TaRh in Pmma, (100) surface, 6.8 Å film by PBEsol => E$_{surf}$ 2.62 J/m2
In in I4/mmm, tetragonal, Nb$_{In}$, 1 in 32 by HISS => electronic density of states near the Fermi level (within about 0.4 eV) 0.390 states/eV per atom
rock-salt AlN, Zn$_{Al}$, 1 in 16 by TPSS => theoretical max. energy gap near E$_F$ 4.734 eV, theoretical HOMO-LUMO gap 0.000 eV; vs expt.: undoped AlN (hexagonal, P63mc): band gap = 6.0 eV
Co$_2$Fe$_3$Ni(11$\bar{2}$0) slab in P3m1, trigonal, 6.1 Å film by HSE06 (remark: not the ground state; doubtful: it includes the strain energy of another functional's geometry) => E$_{surf}$ 1.53 J/m2
AsBaRh$_2$Sn in I4mm, tetragonal, P$_{As}$, 1 in 5 by optB88-vdW => electronic density of states near the Fermi level (within about 0.4 eV) 0.488 states/eV per atom
1T-S$_2$Ti, Au$_{Ti}$, 1 in 9 by HSE06+D3(BJ) => theoretical max. energy gap near E$_F$ 0.433 eV, theoretical HOMO-LUMO gap 0.000 eV; vs expt.: undoped S2Ti (1T, P-3m1): band gap = 0.17 eV
BiCoCuSn(11$\bar{2}$0) slab in P3m1, trigonal, 8.1 Å film by HSE06 => electronic density of states near the Fermi level (within about 0.2 eV) 0.533 states/eV per atom
La4Y4BiSb3 in I4mm by r2SCAN => transverse elastic wave velocity in the polycrystal 2.311 km s⁻¹, Θ$_D$ (elastic) 241.3 K
AlAs$_2$In$_5$Sb$_4$ in Pmm2, orthorhombic, V$_{In}$ (q = 0) (site 1 of 5), 24-atom cell, from the pure elements by PET-OMat-S (machine-learned potential) (remark: doubtful) => defect formation energy 0.45 eV
Ge$_2$La$_2$Pd in C2/m, monoclinic by PBEsol => lowest optical phonon frequency at Γ (imaginary shown as negative) 28.49 cm-1
LiSi2As3 in Imm2 by rMS-RPBEl => average volume per atom 22.1 Å^3/atom
CdEuPb(11$\bar{2}$0) slab in P6$_3$mc, hexagonal, 7.5 Å film by PBEsol => avg. NN distance r$_{NN}$ 3.096 angstrom, geometric slab thickness excluding atomic radii 5.490 angstrom, smallest interatomic separation 2.974 angstrom
Au$_5$MnZn$_2$ in Pbam, orthorhombic, V$_{Au}$ (q = 0) (site 1 of 3), 32-atom cell, from the pure elements by HSE06 (remark: doubtful: it includes the strain energy of another functional's geometry) => defect formation energy 0.58 eV
CSi$_4$(101) slab in I4$_1$/amd, tetragonal, 10.4 Å film by r2SCAN => avg. NN distance r$_{NN}$ 2.064 angstrom, geometric slab thickness excluding atomic radii 9.470 angstrom, smallest interatomic separation 1.831 angstrom
CdCs$_2$GeTe$_4$ in I$\bar{4}$2m, tetragonal by PET-MAD-S 1.6 (machine-learned potential) => average volume per atom 39.1 Å^3/atom
Ge$_4$Se$_2$Sn$_3$Te$_5$ in Cm, monoclinic, Sb$_{Ge}$ (site 1 of 4), 6.25% Sb by r2SCAN => cell parameter a 7.919 angstrom, b 4.284 angstrom, unit cell dimension c 24.36 angstrom, average bond length at the dopant site (6 nearest neighbors) 3.092 angstrom, volume change per atom 1.002 %
CrAl3 in I4/mmm, Mo substituting for Cr, 1 in 8 by r2SCAN+rVV10 => electronic density of states near the Fermi level (within about 0.4 eV) 0.289 states/eV per atom, spin polarization P close to the Fermi level -11.71 %, total spin moment per cell 1.11 μB, largest single-site spin moment (m$_{max}$) 2.938 μB
Ga$_2$IrRuSr(100) slab in I$\bar{4}$m2, tetragonal, 8.5 Å film by HSE03 (remark: doubtful: it includes the strain energy of another functional's geometry) => E$_{surf}$ 1.49 J/m2
Be$_2$CuGaTe$_4$ in I$\bar{4}$2m, tetragonal, I$_{Te}$, 1 in 16 by HSE06 => theoretical max. energy gap near E$_F$ 1.186 eV, theoretical HOMO-LUMO gap 0.000 eV
Hf$_4$S$_5$Se$_5$Zr in P3m1, trigonal, I$_{S}$ (site 2 of 5), 1 in 15 by LDA (remark: doubtful: it includes the strain energy of another functional's geometry) => ΔE$_{sub}$ 0.56 eV
Ag$_2$Pd$_3$Sn in C2/m, monoclinic, Cd$_{Pd}$ (next to 6 Ag, 4 Pd and 2 Sn), 1 in 18 by BEEF-vdW => electronic density of states near the Fermi level (within about 0.4 eV) 0.311 states/eV per atom
Ga$_2$Rh$_2$Y in Cmme, orthorhombic, Al$_{Ga}$ (4-fold site), 1 in 12 by r2SCAN => ΔE$_{sub}$ -0.28 eV
CaTi2O4-type Al$_2$MgO$_4$, Re$_{Mg}$, 1 in 6 by r2SCAN+D3(BJ) (remark: doubtful: it includes the strain energy of another functional's geometry) => ΔE$_{sub}$ 9.39 eV
FeGeU in P2$_1$/m, monoclinic by LDA => electronic density of states near the Fermi level (within about 0.4 eV) 1.525 states/eV per atom, spin polarization P close to the Fermi level 22.24 %, largest single-site spin moment (m$_{max}$) 0.978 μB
AgCu2PS4 in Pmn21, Mn substituting for P, 1 in 4 by HSE06 => ΔE$_{sub}$ 1.08 eV
Cu4ZnAl3 in Pmma, In substituting for Al (site 1 of 3), 1 in 12 by PET-OMat-S (machine-learned potential) => ΔE$_{sub}$ 0.95 eV
In$_4$MgS$_8$Sn in R3m, rhombohedral, V$_{S}$ (q = 0) (next to 4 In), 28-atom cell by PBEsol (remark: doubtful: the average over energy may be far from the value at the Fermi level itself, and can even change the other way) => electronic density of states near the Fermi level (within about 0.4 eV) 0.183 states/eV per atom
PdAg3 in P63/mmc, (10-11) surface, 10.1 Å film by r2SCAN-L => electronic density of states near the Fermi level (within about 0.2 eV) 0.252 states/eV per atom
AgPtY(010) slab in Cmcm, orthorhombic, 14.3 Å film by HSE06 => work function Φ 2.66 eV
SrCuGe in P4/nmm, neutral Cu vacancy, 24-atom cell by HSE06 => electronic density of states near the Fermi level (within about 0.4 eV) 0.448 states/eV per atom
anti-PbCl2-type Rb$_2$Te(010) slab, 8.2 Å film by PBEsol => E$_{surf}$ 0.24 J/m2
BiSn$_3$Te$_4$ in R$\bar{3}$m, rhombohedral by r2SCAN => average volume per atom 32.5 Å^3/atom